Computed values

[r2SCAN] Pd2AuCuSn4 (space group P-3m1), on the lattice of Co2AuCuSn4: computed band gap = 0.0 eV
[r2SCAN] Bi2CdK2Rb2 (space group R-3m), under biaxial strain of +2% in the (10-10) plane: computed band gap = 0.6 eV
[HSE06] Ga3Al2P4Sb (space group R3m), -2.25% biaxial strain in the (11-20) plane: computed band gap = 0.3 eV
[GAM] body-centered cubic tantalum, under biaxial strain of +1% in the (111) plane: computed band gap = 0.0 eV; vs measured: unstrained Ta (Im-3m): band gap 0 eV (a metal, no gap)
[r2SCAN] GeNO2Sc (space group I212121), using the ScHfNO2 cell parameters: computed band gap = 0.7 eV
[HSE06] Co2CuNb (space group I4/mmm), using the MoCo2Cu cell parameters: computed band gap = 0.0 eV
[HSE03+SOC] Al8Ni3Rh3Ru2 (space group P4mm): computed band gap = 0.0 eV
[r2SCAN+rVV10] ZrSnSe4, sheet, -0.5% biaxial strain in its plane: computed band gap = 0.0 eV
[HSEsol] GeO3Si (space group Pm-3m): computed band gap = 3.4 eV
[AM05] Cs3O4Sb (space group Imm2), using the Cs3BiO4 cell parameters: computed band gap = 2.8 eV
[HSE06] Co2Ti5 (space group C2/c), [010] axis strained uniaxially by +2%: computed band gap = 0.0 eV
[LDA] Al3Cu3MoNb (space group Pmm2), [001] axis strained uniaxially by -1.2%: computed band gap = 0.0 eV